ZrSSe (#156), sheet, 1L nanosheet by HSE06@PBE -> computed bandgap 1.51 eV; vs experiment: ZrSSe (P-3m1): band gap 1.46 eV (single crystal, n-type, approximate)